Computed values

PBEsol+D3(BJ) predicts that aluminum arsenate (Cmcm) (remark: doubtful: it includes the strain energy of another functional's geometry) has a formation energy per atom of -1.97 eV/atom. When AlAsO4 (P3121) is measured, the formation enthalpy is -1431.1 kJ/mol (298.15 K).
PET-OMAD-S (machine-learned potential) gives ZrTaSi (P4/nmm) a formation energy per atom of -0.76 eV/atom.
hybrid DFT (HSE06) predicts that SrAu₄As₂ (R-3m) (remark: doubtful: it includes the strain energy of another functional's geometry) has a formation energy per atom of -0.33 eV/atom.
GAM predicts that Ca₂SrSe₃ (P-3m1) has a formation energy per atom of -1.64 eV/atom.
DFT-PBEsol gives KPN₂ (Fd-3m) (remark: doubtful) a formation energy per atom of -0.65 eV/atom.
SevenNet-l3i5 (machine-learned potential) predicts that KIBr₂ (P6₃/mmc) has a formation energy per atom of -1.06 eV/atom.
hybrid DFT (HSE06) gives PbFe₂Ti (Fm-3m) a formation energy per atom of 0.56 eV/atom.
DFT-PBEsol gives HgCd₂MgTe₄ (Amm2) a formation energy per atom of -0.43 eV/atom.